Simulation summary

Within PBE, FeS (space group P4/nmm) is found to have a density of states within about 0.2 eV of the Fermi level of 0.529 states/eV per atom and a mean Fermi velocity of 3.139 10⁵ m/s.